Simulation summary

| compound | case | theory | remark | bulk energy of the parent phase with respect to monoclinic P21/c bulk [meV per cation] |
|---|---|---|---|---|
| freestanding HfO2 membrane with (001) faces and 2 cation layers, derived from the polar oIII polymorph (Pca2_1) | polar c axis, 2 H2O adsorbed on each surface per 26 Å² cell, surfaces labeled by the as-cut polarization | PBEsol on r²SCAN+rVV10 geometries | not checked against measurements | 60.0 |